We ran r2SCAN on HSE06 geometries on Ni_Ge in rutile GeO2 (charge -1, spin 1/2, about D2h symmetry, nucleus: Ge with 6 O at 1.81 to 1.92 Å, 3.43 Å from the atom with the most spin, mean of 4 alike) and found that its quadrupole coupling eQVzz/h of ⁷³Ge is 29.1 MHz and its net spin on the atom (in its Voronoi cell) is 0.003 electrons.